Simulation summary

## Tutton's salt Cs2Fe(SO4)2·6H2O
r2SCAN+U results
bulk over shear modulus: 2.98
longitudinal sound speed: 3.65 km/s
transverse sound speed: 1.76 km/s
mean sound speed: 1.98 km/s
Debye temperature: 259 K
minimum lattice thermal conductivity: 0.77 W/(m K)